First-principles data

Task: estimate the DFT-LDA result for v_Mg^{0} (next to 1 In, 7 Mg and 5 Zn) in InMg3Zn (space group C2/m) (30 atoms/cell).
Answer: density of states within about 0.4 eV of the Fermi level 0.371 states/eV per atom

Q: What does r²SCAN+rVV10+SOC give for v_N^{0} (site 4 of 6) in AsGa4N3 (space group Pm) (32 atoms/cell)?
A: The density of states within about 0.4 eV of the Fermi level is 0.108 states/eV per atom.

Task: estimate the DFT (r2SCAN) result for Sr2Ag4SbAs3 (space group P-4m2).
Answer: density of states within about 0.4 eV of the Fermi level 0.233 states/eV per atom

Q: What does optPBE-vdW give for Pb substituting for V in ZnV2O4 (space group I41/amd) (1 in 8)?
A: The density of states within about 0.4 eV of the Fermi level is 0.420 states/eV per atom, the spin polarisation near the Fermi level is 40.23 % and the largest spin moment on one atom is 1.673 μB.

Task: estimate the BLYP result for BaZn2 (space group Imma).
Answer: density of states within about 0.4 eV of the Fermi level 0.694 states/eV per atom

Q: What does vdW-DF-C09 give for Ga4MnTi (space group P4/mmm)?
A: The density of states within about 0.4 eV of the Fermi level is 0.341 states/eV per atom.

Task: estimate the DFT-LDA result for Pb_Ga in CoGaSn (space group F-43m) (1/8 substitution).
Answer: density of states within about 0.4 eV of the Fermi level 0.731 states/eV per atom

Q: What does DFT (PBEsol) give for Li_Cu in gamma-CuTi (space group P4/nmm) (1/16 substitution)?
A: The density of states within about 0.4 eV of the Fermi level is 0.605 states/eV per atom.

Q: What does vdW-DF3-opt2 give for Bi_i^{0} in BiCa2Sb (space group R3m) (32 atoms/cell)?
A: The density of states within about 0.4 eV of the Fermi level is 0.311 states/eV per atom.

Q: What does r²SCAN+rVV10 give for F substituting for S (site 7 of 7) in W3ReS7Se (space group P3m1) (1 in 21)?
A: The density of states within about 0.4 eV of the Fermi level is 0.298 states/eV per atom.

Q: What does hybrid DFT (HSE06) give for Pd_Ni^{0} (6-fold site) in Ni5PdSe8 (space group I-4m2) (28 atoms/cell)?
A: The density of states within about 0.4 eV of the Fermi level is 0.412 states/eV per atom.

Q: What does hybrid DFT (HSE06) give for Hg_Zn (next to 8 Zn) in ScYZn6 (space group P4/mmm) (1/24 substitution)?
A: The density of states within about 0.4 eV of the Fermi level is 0.261 states/eV per atom.

Q: What does DFT (r2SCAN) give for Ag3Ba3Mg (space group P-1)?
A: The density of states within about 0.4 eV of the Fermi level is 0.677 states/eV per atom.

Q: What does DFT (r2SCAN) give for Ag2RuV (space group P4/nmm)?
A: The density of states within about 0.4 eV of the Fermi level is 0.515 states/eV per atom.

Task: estimate the optB88-vdW result for v_Zr^{0} (site 2 of 5) in HfMg3Zr12 (space group P4/mmm) (32 atoms/cell).
Answer: density of states within about 0.4 eV of the Fermi level 1.125 states/eV per atom

Q: What does DFT (PBEsol) give for Zr_Sr in AgPdSi2Sr (space group I-4m2) (1/5 substitution)?
A: The density of states within about 0.4 eV of the Fermi level is 0.400 states/eV per atom.